First-principles data

Calculations on C3 Si2 Zr1 [Imm2] ((100) in-plane biaxial strain of -3.6%) with HSE06 hybrid DFT yield a d_max from Zr to its first coordination shell of 2.159 Å and an ε⊥ (normal to the (100) plane) of 1.873 %. With GGA-PBEsol, we obtain for ordered Sc0.5Al0.5N [P3m1] (-2.25% uniaxial strain parallel to [11-20]) a calculated band-gap energy of 3.1 eV. With WC, we obtain for hcp Pb [P63/mmc] (started as C2/m) (remark: doubtful: it includes the strain energy of another functional's geometry) an energy relative to the face-centred cubic (fcc) structure of 6.18 meV per atom. With GGA-PBEsol, we obtain for thortveitite-type Sc2Si2O7 ((100) in-plane biaxial strain of +3%) a direction-averaged in-plane stress σip (positive for tension) of 7.155 GPa. Calculations on Br3 Cd1 Cl2 I1 Ir1 Rb1 [P1] with r2SCAN meta-GGA yield a hole eff. mass (directional harmonic avg.) of 2.167 mₑ, a maximum zone-centre vibrational frequency of the computational cell of 307.7 cm-1 and an E_mix (ref. RbCdIrBr4Cl2 and RbCdIrI4Cl2, both C2) of -3.566 meV per atom. Calculations on Cu2 In1 Te4 Y1 [P2/m] with GGA-PBEsol yield a formation energy of -0.5 eV atom⁻¹. Calculations on Al1 Cu1 Sn1 [F-43m] with GGA-PBEsol yield an elastic-constant Debye temperature TD of 285.6 K. Calculations on BaCaMo4O8 [Amm2] (+3.6% uniaxial strain along [001]) with GGA-PBEsol yield a N(E) within ~0.4 eV of EF of 0.310 states/eV per atom, a strain energy of 11.49 meV per atom and a stress along the uniaxial loading direction (positive for tension) of 8.860 GPa. Calculations on B2 N1 Rh2 Sr1 [I4/mmm] with HSEsol yield a C33 of 373.1 GPa, a C44 of 79.52 GPa, a Hill-averaged Poisson ratio of 0.331, a polycrystalline longitudinal elastic wave velocity vl of 6.365 km s⁻¹, a transverse sound velocity vt of the polycrystalline aggregate of 3.196 km s⁻¹ and an elastic-constant Debye temperature TD of 464.2 K. With LDA+SOC, we obtain for CrPt2Pd [P4/mmm] a N(E) within ~0.2 eV of EF of 1.271 states/eV per atom, a maximum spin magnetic moment on a single atom of 2.550 μB and a magnitude of the largest atomic orbital magnetic moment of 0.065 μB. Calculations on Ta1 Ti1 W6 [Amm2] with r2SCAN+SOC yield a N(E) within ~0.2 eV of EF of 0.623 states/eV per atom. Calculations on ordered In0.5Ga0.25Al0.25Sb [Pm] with TASK yield a hole eff. mass (directional harmonic avg.) of 0.102 mₑ.